DFT results

hexagonal Rh₃HfGe₂ (P6₃/mmc, #194), neutral Hf-on-Rh antisite defect (14-fold site), 36 atoms per supercell, pure elements as reference | r²SCAN+D3(BJ) | E_f 0.71 eV
orthorhombic KTaO₃ (potassium tantalate) (Cmmm, #65), neutral vacant O site (site 3 of 3), 30 atoms per supercell, pure elements as reference | BEEF-vdW (remark: doubtful: it includes the strain energy of another functional's geometry) | E_f 6.23 eV
CrIr2Rh (I-4m2), neutral Ir vacancy (site 1 of 2), 32-atom cell, from the pure elements | LDA | E_f 2.48 eV
ZrTe (zirconium monotelluride), neutral vacant Zr site in a sheet, 36-atom cell, Zr-rich growth conditions | GGA-PBEsol (remark: doubtful) | E_f 1.15 eV
Mg2HgZn5S8 (P3m1), neutral S vacancy (site 8 of 8), 64-atom cell, from the pure elements | r²SCAN+D4 | E_f 4.39 eV
hexagonal ZnAuRh₂Ba₄ (P6̄m2, #187), neutral vacant Au site, 32 atoms per supercell, pure elements as reference | r²SCAN | E_f 1.57 eV
hexagonal NiTiC (P6̄2m, #189), neutral vacant C site (next to 3 Ni and 6 Ti), 27 atoms per supercell, pure elements as reference | MACE-MPA-0 (machine-learned potential) | E_f 1.19 eV
tetragonal Cd₄CsP₃ (P4/mmm, #123), neutral Cd self-interstitial, 32 atoms per supercell, pure elements as reference | PET-OMat-S (machine-learned potential) | E_f 1.75 eV
hexagonal WV₂ (P6₃/mmc, #194), neutral vacant vanadium site (site 2 of 2), 36-atom cell, V-rich growth conditions | HSE06 (remark: doubtful: it includes the strain energy of another functional's geometry) | E_f 3.18 eV
hexagonal GaInPd₂Ti₂ (P6̄m2, #187), neutral vacant In site, 36 atoms per supercell, pure elements as reference | mBEEF (remark: doubtful: it includes the strain energy of another functional's geometry) | E_f 1.61 eV
Sn5Ge3Si4 (P1), neutral Si vacancy (next to 2 Ge, 1 Si and 1 Sn), 24-atom cell, from the pure elements | HSE06 (remark: doubtful: it includes the strain energy of another functional's geometry) | E_f 1.67 eV
Hf3S2Se3Te (Cm), neutral Te-on-S antisite (site 2 of 2), 27-atom cell, from the pure elements | N12 (remark: doubtful: it includes the strain energy of another functional's geometry) | E_f 1.07 eV